Simulation summary

Y2InGaAl3As7 (space group Cm); DFT (PBEsol); average electron effective mass 0.16 m₀
ScTlS2O8 (space group P-3m1); r2SCAN meta-GGA (remark: doubtful); average electron effective mass 1.27 m₀